Q: What does DFT-r2SCAN give for a Ga atom (bonded to 4 O; 2.46 Å from the defect) at interstitial H (charge +1; as a hydroxyl; nearest metals Ga at 2.4 Å, Ga at 2.5 Å, Zn at 2.5 Å, Ga at 2.6 Å and Ga at 3.4 Å) in a-Ga-Zn-O (cation ratio Ga:Zn = 2:1) (remark: not checked against measurements; a learned potential made the glass; includes a lasting rearrangement of the glass; without the cell's charged background, about 0.2 eV higher per unit of positive charge; with the core hole its sign may differ)?
A: The Ga 1s binding energy shift in the initial-state approximation, relative to the Ga mean in the pristine film is 0.14 eV and the Ga 1s binding energy shift in the initial-state approximation, relative to the same atom without the defect is -0.17 eV.

Q: What does DFT-r2SCAN give for a Ga atom (bonded to 4 O; 3.37 Å from the defect) at an O vacancy holding one H (charge +1; as H on metal; the missing O was bonded to 3 Ga; nearest metals Ga at 1.7 Å, Ga at 2.1 Å, Ga at 2.2 Å, Ga at 3.4 Å and Ga at 3.6 Å) in a-In-Ga-O (cation ratio In:Ga = 1:5) (remark: not checked against measurements; a learned potential made the glass; the structure isn't a minimum in HSE06; without the cell's charged background, about 0.2 eV higher per unit of positive charge; with the core hole its sign may differ)?
A: The Ga 1s binding energy shift in the initial-state approximation, relative to the Ga mean in the pristine film is 0.37 eV and the Ga 1s binding energy shift in the initial-state approximation, relative to the same atom without the defect is 0.17 eV.